## monoclinic Fe6Co4PdNi (space group P2/m), neutral interstitial N, relative to the pure elements, supercell of 24 atoms
r2SCAN results
remark: doubtful: it includes the strain energy of another functional's geometry
ΔEf: 1.01 eV

## CsHPtF6 (space group C2), neutral F vacancy (site 3 of 3), 36-atom cell, from the pure elements
GAM results
remark: doubtful: it includes the strain energy of another functional's geometry
ΔEf: 2.09 eV